DFT results

oxygen vacancy occupied by one hydrogen atom in low-density amorphous InGaZnO<sub>4</sub> (ρ = 4.75 g/cm³), charge -1, H coordinated by Zn at 1.69 Å and In at 1.84 Å, nearest-neighbour O of H at 2.84 Å by r²SCAN (remark: a learned potential made the glass; this method's wavenumbers just missed their lab check) → harmonic ν<sub>max</sub> of H 1633 cm-1, q<sub>Bader</sub>(H) -0.43 e